Computed values

crystal & case & theory & remark & Δr_max of the host atoms (due to all F in the cell) [Å] & host-lattice strain energy per cell due to all F atoms [eV] \\
\hline
subsurface interstitial F under the Al/Rh-terminated RhAl(110) surface & the most weakly bound atom of an adsorbed layer of 10.6 F atoms/nm² (8 per cell), with the others left on the surface, most stable site 2.15 to 4.3 Å deep & rev-vdW-DF2 & the layer reconstructs the surface, and other reconstructions may be lower; metastable, as a structure with a displaced host atom lies over 1 eV lower & 1.88 & 7.13 \\